Calculated properties

Within HSE06, Cs3IrF6 (space group C2/m) is found to have a calculated VBM–CBM gap of 4.68 eV.